Calculated properties

r²SCAN predicts that Si31P (I-43m, cubic) has a bulk modulus of 97 GPa.
r²SCAN gives Zn16TeS15 (I-43m) a bulk modulus of 76 GPa.
r²SCAN gives Zn16AsS15 (I-43m, cubic) a bulk modulus of 77 GPa.